DFT results

ScHfCoZn (space group P4mm), (110) surface, 6.7 Å film
functional: PET-OMat-S (machine-learned potential)
surface formation energy: 1.40 J/m2

K2LiScCl6 (100) surface (space group I4/m), slab thickness = 10.3 Å
functional: r2SCAN meta-GGA
surface formation energy: 0.32 J/m2

TiVZn4 (110) surface (space group P4/mmm), slab thickness = 9.6 Å
functional: PET-OMat-S (machine-learned potential)
surface formation energy: 1.41 J/m2

CuMoO4-III (010) surface, slab thickness = 4.8 Å
functional: optB88-vdW
remark: not the ground state; doubtful: it includes the strain energy of another functional's geometry
surface formation energy: 0.63 J/m2

Mn3Fe4 (100) surface (space group C2/m), slab thickness = 8.0 Å
functional: GGA-PBEsol
surface formation energy: 3.37 J/m2

Mg13Mn (010) surface (space group C2/m), slab thickness = 8.7 Å
functional: PET-OMat-S (machine-learned potential)
remark: not the ground state
surface formation energy: 0.72 J/m2

CsCuF3 (100) surface (space group P4/mbm), slab thickness = 9.7 Å
functional: DFT-LDA
remark: doubtful: it includes the strain energy of another functional's geometry
surface formation energy: 0.45 J/m2

TiNi5Cu2 (100) surface (space group I4/mmm), slab thickness = 5.4 Å
functional: r2SCAN meta-GGA
surface formation energy: 2.39 J/m2

Ti (11-20) surface (space group R-3m), slab thickness = 7.2 Å
functional: HSE06 hybrid DFT
remark: doubtful: it includes the strain energy of another functional's geometry
surface formation energy: 2.02 J/m2
observed: Ti (P63/mmc): mean surface energy = 1.7 J/m²

Pd6NiIn5 (001) surface (space group Immm), slab thickness = 12.9 Å
functional: r2SCAN+rVV10
surface formation energy: 1.11 J/m2

Ta3Mo (space group Fm-3m), (110) surface, 6.9 Å film
functional: HSE06 hybrid DFT
remark: doubtful: it includes the strain energy of another functional's geometry
surface formation energy: 2.77 J/m2

Y5RhAu4 (110) surface (space group P4/mmm), slab thickness = 9.9 Å
functional: PET-MAD-S 1.6 (machine-learned potential)
surface formation energy: 1.07 J/m2